First-principles data

crystal  symmetry  system  method  remark  isotropic hyperfine coupling constant a_iso for ¹¹⁵In [MHz]  anisotropic ¹¹⁵In hyperfine interaction constant b (A∥ = a + 2b) [MHz]
bixbyite In2O3  Ia-3  vacancy of In, charge +1, spin 1, on the In site with 6 O at a mean 2.19 Å, about C1 symmetry, nucleus: In with 6 O at 2.13 to 2.20 Å, 2.17 Å from the atom with the most spin  DFT-HSE06  a lower, rearranged state exists; the state is in doubt; the isotropic part lacks core polarization  -59.9  0.46
InGaZnO4  P2/m  gallium-site vacancy (V_Ga), Ga and Zn ordered in rows, charge 0, spin 1/2, about C1 symmetry, nucleus: In with 6 O at 2.15 to 2.22 Å, 3.88 Å from the atom with the most spin  r2SCAN on HSE06 geometries  the state is in doubt; the isotropic part lacks core polarization  -3.98  0.36